Calculated properties

a-GaZnO (Ga:Zn = 2:1), Ga atom (bonded to 4 O; 3.58 Å from the defect) at an O vacancy holding two H (charge +2; as one H on metal and a hydroxyl; the missing O was bonded to 2 Ga and 1 Zn; nearest metals Zn at 1.7 Å, Ga at 1.8 Å, Ga at 3.1 Å, Ga at 3.3 Å and Ga at 3.3 Å) / LAK on r2SCAN geometries (remark: such values missed their lab check; a learned potential made the glass; includes a lasting rearrangement of the glass) / quadrupole interaction constant C_Q of the ⁷¹Ga nucleus -15.1 MHz
a-InGaO (In:Ga = 1:5), Ga atom (bonded to 4 O; 3.87 Å from the defect) at interstitial H (charge -1; as H on metal; nearest metals Ga at 1.5 Å, In at 2.5 Å, Ga at 2.8 Å, Ga at 2.9 Å and Ga at 3.2 Å) / HSE06 on r2SCAN geometries (remark: such values missed their lab check; a learned potential made the glass; usually not the lowest form at this charge) / quadrupole interaction constant C_Q of the ⁷¹Ga nucleus -25.4 MHz
amorphous indium gallium zinc oxide with an atomic ratio of In:Ga:Zn = 1:3:6, Ga atom (bonded to 4 O; 3.51 Å from the defect) at an O vacancy holding one H (charge +1; as H on metal; the missing O was bonded to 1 In, 1 Ga and 2 Zn; nearest metals Zn at 1.9 Å, Zn at 2.0 Å, Ga at 2.4 Å, In at 2.4 Å and Zn at 2.9 Å) / DFT (r2SCAN) (remark: such values missed their lab check; a learned potential made the glass; the sign means little, as η is near 1) / quadrupole interaction constant C_Q of the ⁷¹Ga nucleus -10.5 MHz / quadrupolar asymmetry parameter ηQ 0.99
a-GaZnO (Ga:Zn = 5:1), Ga atom (bonded to 4 O at 1.82 to 1.92 Å), quenched structure 7, no defects / HSE06 on r2SCAN geometries (remark: such values missed their lab check; a learned potential made the glass) / quadrupole interaction constant C_Q of the ⁷¹Ga nucleus 19.0 MHz
amorphous indium gallium zinc oxide with an atomic ratio of In:Ga:Zn = 3:2:1, Ga atom (bonded to 4 O; 3.81 Å from the defect) at an O vacancy (charge 0; the missing O was bonded to 2 In, 1 Ga and 1 Zn; nearest metals Zn at 1.5 Å, Ga at 1.7 Å, In at 2.2 Å, In at 2.7 Å and In at 3.2 Å) / LAK on r2SCAN geometries (remark: such values missed their lab check; a learned potential made the glass; the sign means little, as η is near 1) / quadrupole interaction constant C_Q of the ⁷¹Ga nucleus -16.8 MHz
amorphous indium gallium zinc oxide with an atomic ratio of In:Ga:Zn = 2:3:1, Ga atom (bonded to 4 O; 2.80 Å from the defect) at interstitial H (charge -1; as H on metal; nearest metals Ga at 1.7 Å, In at 2.2 Å, Ga at 2.8 Å, Zn at 2.9 Å and In at 3.0 Å) / LAK on r2SCAN geometries (remark: such values missed their lab check; a learned potential made the glass; usually not the lowest form at this charge; includes a lasting rearrangement of the glass) / quadrupole interaction constant C_Q of the ⁷¹Ga nucleus 13.0 MHz
a-InGaO (In:Ga = 1:2), Ga atom (bonded to 5 O at 1.87 to 2.12 Å) (the higher in coupling of 2 such), quenched structure 3, no defects / DFT (r2SCAN) (remark: such values missed their lab check; a learned potential made the glass) / quadrupole interaction constant C_Q of the ⁷¹Ga nucleus -12.6 MHz / quadrupolar asymmetry parameter ηQ 0.69
a-GaZnO (Ga:Zn = 1:1), Ga atom (bonded to 4 O; 3.30 Å from the defect) at an O vacancy (charge +2; the missing O was bonded to 2 Ga and 1 Zn; nearest metals Ga at 1.9 Å, Zn at 2.0 Å, Ga at 2.7 Å, Ga at 3.3 Å and Zn at 3.4 Å) / DFT (r2SCAN) (remark: such values missed their lab check; a learned potential made the glass) / quadrupole interaction constant C_Q of the ⁷¹Ga nucleus 13.6 MHz / quadrupolar asymmetry parameter ηQ 0.72
amorphous Ga-Zn oxide (Ga:Zn = 1:2), Ga atom (bonded to 4 O; 3.94 Å from the defect) at interstitial H (charge +1; as a hydroxyl; nearest metals Zn at 2.3 Å, Zn at 2.4 Å, Ga at 2.5 Å, Zn at 2.5 Å and Zn at 2.5 Å) / DFT (r2SCAN) (remark: such values missed their lab check; a learned potential made the glass; the sign means little, as η is near 1) / quadrupole interaction constant C_Q of the ⁷¹Ga nucleus -7.3 MHz / quadrupolar asymmetry parameter ηQ 0.98
amorphous indium gallium zinc oxide with an atomic ratio of In:Ga:Zn = 1:4:1, Ga atom (bonded to 4 O; 2.38 Å from the defect) at interstitial H (charge +1; as a hydroxyl; nearest metals Ga at 2.4 Å, Ga at 2.4 Å, Ga at 2.8 Å, Zn at 2.9 Å and Ga at 3.0 Å) / LAK on r2SCAN geometries (remark: such values missed their lab check; a learned potential made the glass) / quadrupole interaction constant C_Q of the ⁷¹Ga nucleus -19.4 MHz
amorphous indium gallium zinc oxide with an atomic ratio of In:Ga:Zn = 1:1:4, Ga atom (bonded to 4 O at 1.83 to 1.88 Å) (the lower in coupling of 2 such), quenched structure 5, no defects / DFT (r2SCAN) (remark: such values missed their lab check; a learned potential made the glass) / quadrupole interaction constant C_Q of the ⁷¹Ga nucleus 12.1 MHz / quadrupolar asymmetry parameter ηQ 0.89
amorphous indium gallium zinc oxide with an atomic ratio of In:Ga:Zn = 4:1:1, Ga atom (bonded to 5 O; 3.73 Å from the defect) at interstitial H (charge -1; as a hydroxyl; nearest metals Zn at 2.4 Å, In at 2.7 Å, In at 3.1 Å, Ga at 3.1 Å and Ga at 3.2 Å) / LAK on r2SCAN geometries (remark: such values missed their lab check; a learned potential made the glass; it may ionize in a larger cell; metals trap two of the electrons, and in HSE06 such forms are almost never as stable as charge +1; includes a lasting rearrangement of the glass) / quadrupole interaction constant C_Q of the ⁷¹Ga nucleus -18.3 MHz
non-crystalline Ga2O3, Ga atom (bonded to 5 O; 3.47 Å from the defect) at interstitial H (charge -1; as a hydroxyl; nearest metals Ga at 2.5 Å, Ga at 2.5 Å, Ga at 2.7 Å, Ga at 2.9 Å and Ga at 3.1 Å) / LAK on r2SCAN geometries (remark: such values missed their lab check; a learned potential made the glass; metals trap two of the electrons) / quadrupole interaction constant C_Q of the ⁷¹Ga nucleus 27.6 MHz
amorphous indium gallium zinc oxide with an atomic ratio of In:Ga:Zn = 2:1:3, Ga atom (bonded to 5 O; 3.68 Å from the defect) at an O vacancy holding two H (charge 0; as two H on metals; the missing O was bonded to 3 In and 1 Zn; nearest metals In at 2.0 Å, In at 2.1 Å, Zn at 2.5 Å, In at 2.6 Å and Zn at 3.2 Å) / DFT (r2SCAN) (remark: such values missed their lab check; a learned potential made the glass; the sign means little, as η is near 1) / quadrupole interaction constant C_Q of the ⁷¹Ga nucleus 8.8 MHz / quadrupolar asymmetry parameter ηQ 0.96
a-InGaO (In:Ga = 1:1), Ga atom (bonded to 5 O at 1.90 to 1.99 Å), quenched structure 7, no defects / HSE06 on r2SCAN geometries (remark: such values missed their lab check; a learned potential made the glass) / quadrupole interaction constant C_Q of the ⁷¹Ga nucleus 20.5 MHz
amorphous indium gallium zinc oxide with an atomic ratio of In:Ga:Zn = 1:2:1, Ga atom (with a share of the trapped electrons; neighbours O at 1.89, 1.93 and 1.98 Å; nearest metal In at 2.60 Å; 2.78 Å from the defect) at interstitial H (charge -1; as a hydroxyl; nearest metals Zn at 2.3 Å, Zn at 2.4 Å, Zn at 2.6 Å, Ga at 2.8 Å and Ga at 3.5 Å) / LAK on r2SCAN geometries (remark: such values missed their lab check; a learned potential made the glass; metals trap two of the electrons, and in HSE06 such forms are almost never as stable as charge +1; includes a lasting rearrangement of the glass) / quadrupole interaction constant C_Q of the ⁷¹Ga nucleus 22.3 MHz / quadrupolar asymmetry parameter ηQ 0.77
a-InGaO (In:Ga = 2:1), Ga atom (bonded to 4 O; 3.46 Å from the defect) at an O vacancy (charge +2; the missing O was bonded to 1 In and 2 Ga; nearest metals Ga at 2.6 Å, In at 2.7 Å, In at 2.9 Å, Ga at 2.9 Å and Ga at 3.5 Å) / DFT (r2SCAN) (remark: such values missed their lab check; a learned potential made the glass; includes a lasting rearrangement of the glass; the sign means little, as η is near 1) / quadrupole interaction constant C_Q of the ⁷¹Ga nucleus -16.4 MHz / quadrupolar asymmetry parameter ηQ 0.98